At the r2SCAN+rVV10 level, the reaction SiH2(NEt2)2 → SiH2(NEt2)* + NEt2* (dissociative adsorption) on bare Ge(100)-p(2×2), buckled-dimer reconstruction (cell cross-section 1.28 nm² parallel to the surface) (remark: not checked against measurements) shows a reactant adsorption energy (negative if bound) of -1.41 eV, a reaction energy ΔE, separated reactants → product of -1.31 eV and an energy of reaction from isolated reactants to product, at the best site identified of -1.54 eV.

According to HSE06-D3(BJ)//r2SCAN+rVV10, the reaction O-Ni(C5H5)* + HCOOH → O-Ni(O2CH)* + CpH (co-reactant's ligand exchange; following O-H* + NiCp2 → O-Ni(C5H5)* + CpH; the grafted Ni is bonded to one O of the surface) on α-cristobalite SiO2(101) with 4.9 single silanols per nm² (1.63 nm² cell) (remark: not checked against measurements) has a reactant adsorption energy (negative if bound) of -0.83 eV, an energy of the separated products relative to the separated reactants of 0.69 eV, an overall reaction energy at the best site found, separated reactants to separated products of 0.03 eV, an energy of reaction from isolated reactants to adsorbed products, before any product desorbs of -0.12 eV and an energy cost of desorbing the gaseous product from the surface of 0.81 eV.